1. Ba2Bi2O2TeS2 [C2/m]: r²SCAN (remark: doubtful: the cell and its end members may not have kept one structure) mixing energy relative to Ba2Bi2O2S3 and Ba2Bi2O2Te3 in the C2/m structure 28.26 meV atom⁻¹